Calculated properties

The Pt_Ir defect in IrRhB2O6 (R-3) (1 in 4) was studied in SevenNet-l3i5 (machine-learned potential), where its substitution energy equals 0.64 eV.

The Fe_V defect in Pt2VS6 (P-3m1) (1 in 4) was studied in rVV10, where its substitution energy equals 1.78 eV.

Within HSE06 hybrid DFT, the Te_Se defect in Zr2Se (P6_3/mmc) (1 in 8) is found to have a substitution energy of 1.37 eV.

The Sn_Ga defect (site 3 of 4) in Ga4InP4As (Cm) (1 in 12) was studied in r2SCAN meta-GGA, where its substitution energy equals 2.02 eV.